| formula | space group | system | method | remark | result |
|---|---|---|---|---|---|
| ScAg$_3$Al$_2$ | P6$_3$/mmc | neutral aluminum on the scandium site, periodic cell with 36 atoms | HSE | - | density of states within about 0.4 eV of the Fermi level 0.347 states/eV per atom |
| PdNiCuSn | I$\bar{4}$m2 | - | vdW-DF3-opt2 | - | density of states within about 0.4 eV of the Fermi level 0.449 states/eV per atom |
| Ti$_2$PdN | P6$_3$/mmc | neutral palladium self-interstitial, periodic cell with 32 atoms | TM | - | density of states within about 0.4 eV of the Fermi level 0.721 states/eV per atom |
| WIrRh$_2$ | Amm2 | - | vdW-DF-C09 | - | density of states within about 0.4 eV of the Fermi level 0.680 states/eV per atom |
| Pd$_3$Te$_8$ | R$\bar{3}$ | neutral missing palladium atom, periodic cell with 33 atoms | HSE12s | - | density of states within about 0.4 eV of the Fermi level 0.417 states/eV per atom |
| BaMgAgGa | R3m | - | r²SCAN+D3(BJ) | - | density of states within about 0.4 eV of the Fermi level 0.584 states/eV per atom |
| NbWCrN3 | Cm | neutral Cr-on-Nb antisite, 24-atom cell | GGA-PBEsol | - | density of states within about 0.4 eV of the Fermi level 0.368 states/eV per atom; spin polarisation near the Fermi level 12.32 %; net spin moment of the cell 1.01 μB; largest spin moment on one atom 2.308 μB |
| In$_4$Sb$_2$Te$_9$ | C2/m | - | rev-vdW-DF2 | - | density of states within about 0.4 eV of the Fermi level 0.368 states/eV per atom; energy of mixing from Sb2Te3 and In2Te3 in the P-3m1 structure -15.49 meV/atom |
| Ni3Fe2Cu3 | Cmmm | - | PBEsol+SOC | - | density of states within about 0.4 eV of the Fermi level 1.003 states/eV per atom; largest spin moment on one atom 2.773 μB; largest orbital moment on one atom, in size 0.079 μB |
| Ti$_2$Fe$_3$Ge$_2$ | R3m | platinum at the iron position (site 2 of 3), 1 of 12 replaced | r²SCAN | doubtful | density of states within about 0.4 eV of the Fermi level 0.554 states/eV per atom; spin polarisation near the Fermi level -29.71 %; net spin moment of the cell 5.762 μB; largest spin moment on one atom 2.087 μB |
| hexagonal TiCrIr₆ | P-6m2, hexagonal | neutral antisite chromium on the iridium sublattice (site 2 of 2), supercell of 24 atoms | HSE | doubtful: the cells may be in different spin or electronic states, so their differences needn't come from the stated change | density of states within about 0.4 eV of the Fermi level 0.528 states/eV per atom; net spin moment of the cell 7.864 μB |
| silver bismuth telluride | R$\bar{3}$m | phosphorus at the tellurium position, 1 of 14 replaced | GGA-PBEsol | - | density of states within about 0.4 eV of the Fermi level 0.312 states/eV per atom |
| Lu5Ga3O | Fmmm | neutral Lu vacancy (4-fold site), 36-atom cell | HSE | - | density of states within about 0.4 eV of the Fermi level 0.364 states/eV per atom |
| TaPd | P4/nmm | cadmium at the tantalum position, 1 of 16 replaced | MS-PBEl | - | density of states within about 0.4 eV of the Fermi level 0.490 states/eV per atom |
| ordered NbSnS$_{3.5}$Se$_{0.5}$ | P3m1 | - | r²SCAN+D3(BJ) | - | density of states within about 0.4 eV of the Fermi level 0.327 states/eV per atom |
| Pd$_8$Zn$_2$P | P4/mmm | neutral palladium on the zinc site, periodic cell with 44 atoms | r²SCAN+D3(BJ)-ATM | - | density of states within about 0.4 eV of the Fermi level 0.620 states/eV per atom |
| AgSnF$_6$ | P$\bar{1}$ | neutral missing tin atom, periodic cell with 32 atoms | LDA | - | density of states within about 0.4 eV of the Fermi level 0.441 states/eV per atom |
| Ba$_5$Pt$_2$In | Fmmm | germanium at the indium position, 1 of 4 replaced | r²SCAN+SOC | - | density of states within about 0.4 eV of the Fermi level 0.693 states/eV per atom |
| Zr$_6$CoSi$_2$ | P31m | platinum at the cobalt position, 1 of 6 replaced | HSE | - | density of states within about 0.4 eV of the Fermi level 0.768 states/eV per atom |
| RuRhAl12 | Amm2 | neutral Al vacancy (next to 9 Al, 1 Rh and 1 Ru), 28-atom cell | GGA-PBEsol | - | density of states within about 0.4 eV of the Fermi level 0.300 states/eV per atom |
| FeRh$_2$In | Fm$\bar{3}$m | - | GGA-PBEsol | - | density of states within about 0.4 eV of the Fermi level 1.002 states/eV per atom; spin polarisation near the Fermi level -73.89 %; largest spin moment on one atom 3.273 μB |
| La$_2$Au$_4$GaSi$_3$ | P$\bar{4}$m2 | neutral lanthanum on the gold site (site 1 of 3), periodic cell with 30 atoms | optB86b-vdW | - | density of states within about 0.4 eV of the Fermi level 0.385 states/eV per atom |
| Y$_3$Fe$_7$Si$_2$ | C2/m | neutral iron on the yttrium site (16-fold site), periodic cell with 36 atoms | HISS | - | density of states within about 0.4 eV of the Fermi level 0.294 states/eV per atom; spin polarisation near the Fermi level -6.22 %; net spin moment of the cell 48.39 μB; largest spin moment on one atom 3.304 μB |
| TiNb$_2$WC$_2$ | Pm | - | BEEF-vdW | - | density of states within about 0.4 eV of the Fermi level 0.529 states/eV per atom |